Simulation summary

DFT-HSE06 run on Co2AgCu (Cm) (remark: doubtful: it includes the strain energy of another functional's geometry) finished: energy relative to the ordered P4mm structure = -30.85 meV per atom
GAM run on ZrV2WN2 (I-4m2) (remark: doubtful: it includes the strain energy of another functional's geometry) finished: energy relative to the ordered P4mm structure = -85.42 meV per atom
DFT-PBEsol run on LuScNb2Si2 (P21/m) (remark: doubtful: the cells may differ in a second way, such as a distortion that only some of them made, so their differences needn't come from the stated change) finished: energy relative to the ordered P4mm structure = -7.307 meV per atom
PET-OMAD-S (machine-learned potential) run on Re2AlGaSi2 (P21/m) finished: energy relative to the ordered P4mm structure = 5.370 meV per atom
DFT-PBEsol run on Ca2AlGaN2 (I-4m2) finished: energy relative to the ordered P4mm structure = 5.052 meV per atom
vdW-DF-cx run on Sr2Mg2SiGe (Ima2) (remark: doubtful: it includes the strain energy of another functional's geometry) finished: energy relative to the ordered P4mm structure = -0.067 meV per atom
DFT-r2SCAN run on LaCu2BiO2Te2 (Cmm2), Cmm2 order finished: energy relative to the ordered P4mm structure = -6.894 meV per atom
DFT-PBEsol run on K2Mg2SbBi (I-4m2) finished: energy relative to the ordered P4mm structure = -0.338 meV per atom
rVV10 run on TaNbWMo (Imm2) (remark: doubtful: it includes the strain energy of another functional's geometry) finished: energy relative to the ordered P4mm structure = 1.127 meV per atom
vdW-DF-cx run on Cs2Ca2PAs (P21/m) (remark: doubtful: it includes the strain energy of another functional's geometry) finished: energy relative to the ordered P4mm structure = -0.334 meV per atom